{"compound": "RhTe", "space_group": "P63/mmc", "method": "GGA-PBE", "density of states within about 0.2 eV of the Fermi level [states/eV per atom]": 0.614, "mean Fermi velocity [10⁵ m/s]": 5.103}